Simulation summary

* the reaction star-C4* → CCC* + C* on Si-terminated tetragonal MoSi2(112), star-C4: three bare carbon atoms around a fourth: rev-vdW-DF2 (remark: the surface itself rearranges) C–C distance at the transition state (breaking bond) 2.14 Å, magnitude of the TS imaginary frequency with the slab atoms held fixed 370 cm^-1, q_Bader(ads) at the TS -4.38 e, ZPE correction to the forward barrier -0.06 eV
* amorphous oxide of In and Ga in the atomic ratio 1:1, In atom (bonded to 5 O; 3.36 Å from the defect) at interstitial H (charge -1; as a hydroxyl; nearest metals Ga at 2.5 Å, Ga at 2.5 Å, Ga at 2.5 Å, In at 2.5 Å and Ga at 3.1 Å): LAK on r2SCAN geometries (remark: such values missed their lab check, which had only other elements; a learned potential made the glass; metals trap two of the electrons, and in HSE06 such forms are almost never as stable as charge +1; includes a lasting rearrangement of the glass) ¹¹⁵In quadrupole coupling C_Q (eQV_zz/h) 154 MHz
* anatase TiO2:La,Sb (1 La and 1 Sb at Ti sites, 8-formula-unit cell), most favorable arrangement found, P1 symmetry, no external stress: r2SCAN+rVV10 (remark: not checked against measurements) ECN of La 5.6, maximum displacement of lanthanum atoms from their ideal sites 0.11 Å, average Sb bond length 1.975 Å, smallest nearest-neighbor distance around Sb 1.958 Å, ECN of Sb 6, maximum displacement of antimony atoms from their ideal sites 0.24 Å
* bare Mo(110) versus amorphous SiO2 with 4.1 OH per nm², initial uptake of MoCl5 after the inhibitor 1,3-dimethylimidazol-2-ylidene (100 Pa; a full layer wherever it stays), precursor at 10 Pa: transition-state theory on rev-vdW-DF2//r2SCAN+rVV10 (no better than guessing on published processes) (remark: this method missed its lab check on sticking probabilities; first steps on ideal surfaces, not a film's selectivity; one patch of a glass that a learned potential made; the limits are for a further step that takes 1 s or no time; the slab has a lower form; this approach missed its lab check on selectivity; uptake on Mo(110) may be too high; uptake on SiO2 may be too low) lower limit of the common logarithm of the Mo(110)-to-SiO2 uptake-rate ratio at 550 °C -3.4, upper end of the range of log10(rate on Mo(110) / rate on SiO2) for uptake at 550 °C 2.8